Simulation summary

Task: estimate the r²SCAN result for Fe(OH)F (space group Pnma, orthorhombic).
Answer: net magnetization 0.00 Bohr magnetons per atom

Task: estimate the r2SCAN+rVV10 result for caesium hexachloroplumbate(IV) (Cs2PbCl6) (space group Fm-3m, cubic).
Answer: net magnetization 0.00 Bohr magnetons per atom

Task: estimate the r²SCAN result for NaTi2O4 (space group P1, triclinic) (remark: the magnetic order is undecided).
Answer: net magnetization 0.14 Bohr magnetons per atom

Task: estimate the r²SCAN result for K2VAsO5 (space group Pm, monoclinic).
Answer: net magnetization 0.00 Bohr magnetons per atom

Task: estimate the r²SCAN result for CeNiSi2 (space group Cmcm, orthorhombic).
Answer: net magnetization 0.00 Bohr magnetons per atom

Task: estimate the HSE result for CsRbMoO4 (space group Pnma, orthorhombic).
Answer: net magnetization 0.00 Bohr magnetons per atom

Q: What does r2SCAN+rVV10 give for silver metaperiodate (AgIO4) (space group I-42m, tetragonal)?
A: The net magnetization is 0.00 Bohr magnetons per atom.

Q: What does r2SCAN+rVV10 give for UO2Br (space group Cmcm, orthorhombic)?
A: The net magnetization is 0.00 Bohr magnetons per atom.